transition-state theory on r²SCAN+rVV10 run on amorphous SiO2 with 4.1 OH/nm², tetrakis(dimethylamido)hafnium adsorbed on a full inhibitor layer of 1,2,4-triazole (bound by triazole + OH* → C2H2N3* + H2O; 3.4 per nm²), surface cell area 1.45 nm², p = 10 Pa (remark: not checked against measurements; one patch of a glass that a learned potential made; the slab has a lower form; with estimated vibrations) finished: log₁₀ of the equilibrium fractional surface coverage of the undissociated molecule at 250 °C, reactions excluded = -8.2